When CaFe2O4-type BaGd2O4 is calculated with r²SCAN (remark: without LO-TO splitting), the highest optical phonon frequency at Γ is 562 1/cm.

When electrons as charge carriers in NH4NaPO3F·H2O (#7) is calculated with r2SCAN with spin–orbit coupling, the Seebeck coefficient at 600 K and a carrier concentration of 1e+18 cm⁻³ is -500 uV/K, the Seebeck coefficient at 600 K and a carrier concentration of 1e+19 cm⁻³ is -304 uV/K and the Seebeck coefficient at 600 K and a carrier concentration of 1e+20 cm⁻³ is -128 uV/K.

We ran r2SCAN+U on MnSc2VO6 (#1) (at 300 kelvin) and found that its phonon frequency at 50% of cumulative κ_lat (grain size 100 nm) is 97 1/cm and its phonon frequency at 90% of cumulative κ_lat (grain size 100 nm) is 221 1/cm.

When mobile holes (h⁺) in chalcopyrite MgSiAs2 is calculated with r2SCAN with spin–orbit coupling, the maximum PF/τ at 300 K is 16 ×10¹⁰ W/(m K² s), the maximum PF/τ at 600 K is 42 ×10¹⁰ W/(m K² s) and the maximum PF/τ at 900 K is 59 ×10¹⁰ W/(m K² s).

When GeTeSe (#1) (at 300 kelvin) is calculated with r2SCAN+rVV10, the 100 × F_cubic/F_harmonic at classical thermal displacements is 19, the four-phonon percentage of the total scattering rate of heat-carrying phonons is 15 and the percentage of κ_lat carried by phonon coherences is 2.

When IrSb2 (#14) is calculated with r²SCAN, the square root of the per-axis mean-square displacement (MSD) of Ir at 0 K is 0.027 angstrom and the square root of the per-axis mean-square displacement (MSD) of Sb at 0 K is 0.032 angstrom.

We ran r²SCAN on Bi4V2O11 (#2) and found that its specific isochoric heat capacity cv at T = 298 K is 0.305 J/(g K).

When ScZrN2 (R-3m) is calculated with r²SCAN, the plasma frequency along the a axis is 6.7 eV and the plasma frequency ωp along c is 6.3 eV.

We ran HSE06 with spin–orbit coupling on mobile holes (h⁺) in SrTeS2 (#15) and found that its Seebeck coefficient at 300 K and a carrier concentration of 1e+18 cm⁻³ is 714 uV/K, its Seebeck coefficient at 300 K and a carrier concentration of 1e+19 cm⁻³ is 516 uV/K, its Seebeck coefficient at 300 K and a carrier concentration of 1e+20 cm⁻³ is 318 uV/K and its Seebeck coefficient at 300 K and a carrier concentration of 1e+21 cm⁻³ is 124 uV/K.

When Al2SnO4F2 (Pnma) (at 600 K) is calculated with r²SCAN, the a-axis phonon thermal conductivity κph is 4.1 W/mK, the b-axis lattice thermal conductivity is 4.7 W/mK and the LTC along the c-axis is 3.9 W/mK.

We ran r2SCAN+U on La2ZnFeO6 (R-3) and found that its average on-site IFC (La) is 144 N/m, its average on-site IFC (Zn) is 184 N/m, its average on-site IFC (Fe) is 331 N/m and its average on-site IFC (O) is 131 N/m.

When AgSiF6 (#2) (at 600 kelvin) is calculated with r²SCAN, the 100 × F_cubic/F_harmonic at classical thermal displacements is 22, the four-phonon percentage of the total scattering rate of heat-carrying phonons is 35 and the percentage of κ_lat carried by phonon coherences is 25.